DFT results

RPBE ΔSCF on r2SCAN+rVV10 geometries predicts that a Br atom (bonded to 3 Pd of the surface) of reacted HBr (split into Br (on Pd) and H (on Pd)) on pristine palladium (111) substrate (adsorbed at an areal density of 0.95/nm²) (remark: other products may be lower) has a BE(Br 3d5/2) relative to the Fermi edge with single-line experimental calibration of 68.69 eV.